According to HISS, the (311) surface of L12 MnNi3 in Pm-3m (6.3 Å film) has a net moment of 1.65 μB/atom.
According to r2SCAN, a nanosheet of NbFeSe$_{2}$ in P2$_{1}$/c, monoclinic (1 monolayer) has a work function of 4.71 eV.
At the mBEEF level, SrLa2 in P-3m1 (remark: doubtful: it includes the strain energy of another functional's geometry) shows an energy of formation of 0.10 eV/atom.
At the PBEsol+D3 level, KCdFCl$_{2}$ in P2$_{1}$/m, monoclinic (remark: doubtful) shows a hole mass (harmonic mean over directions) of 1.481 m_e.
According to PBEsol, the HgAsP(11$\bar{2}$0) surface in R3m, rhombohedral (thickness t = 10.2 Å) has a mean distance to the nearest neighbour of 2.502 Å, a distance between the film's outermost nuclei of 8.733 Å and a shortest distance between two atoms of 2.242 Å.
At the PET-OMAD-S (machine-learned potential) level, CuInS$_{2}$ in Pnma, orthorhombic shows a bulk modulus of 75 GPa. When CuInS2 (chalcopyrite, I-42d) is measured, the bulk modulus is 71.1 GPa.
At the TM level, a neutral Mo interstitial in MoSiC$_{2}$ in R3m, rhombohedral (32 atoms/cell) shows a density of states within about 0.4 eV of the Fermi level of 0.305 states/eV per atom.
At the LDA level, CsRbO in R3m, rhombohedral (remark: doubtful: it relaxed to a cell whose proportions differ from the given one's by over 8%) shows a shear modulus (Hill average) of 7.21 GPa, a Young's modulus (Hill average) of 18.85 GPa, an elastic constant C11 of 34.35 GPa, an elastic constant C12 of 12.62 GPa, an elastic constant C13 of 12.37 GPa and an elastic constant C33 of 15.74 GPa.
According to PBEsol, PdGa$_{3}$ in Cmcm, orthorhombic has a density of states within about 0.2 eV of the Fermi level of 0.247 states/eV per atom.
According to PET-OMAD-S (machine-learned potential), ordered Ta$_{0.5}$Nb$_{0.5}$W$_{2}$ in P$\bar{1}$, triclinic has an energy of formation of -0.06 eV/atom.
According to r2SCAN, neutral N at an interstitial site in Nb$_{8}$Mn in I4/mmm, tetragonal (27 atoms/cell) has a largest shift of a host atom of 0.313 Å.
At the PBEsol level, Sc$_{5}$Rh$_{4}$Sn in P4/mmm, tetragonal shows a volume of 17.4 Å³/atom.
According to r2SCAN, LaLu3Ni4Sn2 in Amm2 has an energy of formation of -0.56 eV/atom.
According to r2SCAN, the Mg$_{2}$ZnN$_{2}$(100) surface in C2/m, monoclinic (thickness t = 4.6 Å) has a surface energy of 1.68 J/m2.
At the r2SCAN level, the Hg$_{2}$Zn$_{3}$S$_{2}$Te$_{3}$(010) surface in Imm2, orthorhombic (thickness t = 8.5 Å) shows an electron affinity of 4.08 eV.
At the rMGGAC level, Li$_{2}$CaBr$_{4}$ in C2/m, monoclinic shows a mean electron mass of 1.04 m_e.
According to PBEsol, the TaPt$_{5}$(100) surface in Cmmm, orthorhombic (thickness t = 9.8 Å) has a work function of 5.22 eV.
According to r2SCAN, the neutral Te vacancy (site 1 of 2) in Cd$_{2}$Hg$_{2}$SeTe$_{3}$ in Pmm2, orthorhombic (32 atoms/cell) has a theoretical widest gap near the Fermi level of 0.859 eV and a theoretical gap between filled and empty levels of 0.859 eV.
At the r2SCAN level, MgPb$_{3}$S$_{4}$ in R$\bar{3}$m, rhombohedral shows a mean electron mass of 0.29 m_e.
According to r2SCAN, Ta5Sn in Cmmm has a volume of 18.4 Å³/atom.
At the r2SCAN+D3(BJ)-ATM level, the Ti$_{2}$GeO$_{6}$(001) surface in P4$_{2}$/mnm, tetragonal (thickness t = 4.4 Å) shows an electron affinity of 3.63 eV.
According to r2SCAN, a Ge-for-As substitution in Sc$_{4}$Sb$_{2}$AsTe in P2/m, monoclinic (site fraction 1/4) has a density of states within about 0.4 eV of the Fermi level of 0.298 states/eV per atom.
According to HLE17, Ca$_{2}$MoWO$_{8}$ in P2/c, monoclinic has a mean electron mass of 4.68 m_e.
At the rSCAN level, a Ta-for-vanadium substitution in TiV$_{4}$W in F$\bar{4}$3m, cubic (site fraction 1/16) (remark: doubtful: it includes the strain energy of another functional's geometry) shows a substitution energy of 0.50 eV.
According to LDA, the Ba$_{2}$MgAu$_{6}$Si(10$\bar{1}$0) surface in R$\bar{3}$m, rhombohedral (thickness t = 7.8 Å) has a density of states within about 0.2 eV of the Fermi level of 0.337 states/eV per atom.
According to r2SCAN, a neutral Mo vacancy (14-fold site) in Hf5Mo5Ge6 in P321 (32-atom cell) has a density of states within about 0.4 eV of the Fermi level of 0.596 states/eV per atom.
At the HSE12s level, a Fe-for-Ru substitution in Ruddlesden–Popper Sr$_{3}$Ru$_{2}$O$_{7}$ in Ccce, orthorhombic (site fraction 1/8) shows a net spin moment of the cell of 20 μB and a largest spin moment on one atom of 4.219 μB.
At the LDA level, CuCoTiSe$_{4}$ in Imma, orthorhombic (remark: doubtful: it includes the strain energy of another functional's geometry) shows an energy of formation of -0.59 eV/atom.
At the PBEsol level, TiWCoRu$_{5}$Al$_{4}$ in Pmm2, orthorhombic shows a net moment of 0.01 μB/atom.
At the PET-OMat-S (machine-learned potential) level, a Sc-for-Sr substitution in Sr$_{3}$Al$_{3}$Ge$_{2}$SbO$_{14}$ in P321, trigonal (site fraction 1/6) shows a substitution energy of 0.80 eV.
At the r2SCAN level, neutral Li at an interstitial site in CaB$_{2}$NbO$_{6}$ in R$\bar{3}$, rhombohedral (40-atom supercell, referenced to the pure elements) shows a defect formation energy of 0.76 eV.
At the r2SCAN+SOC level, a Be-for-Al substitution (site 2 of 2) in D022 VAl$_{3}$ (site fraction 1/27) shows a substitution energy of 0.59 eV.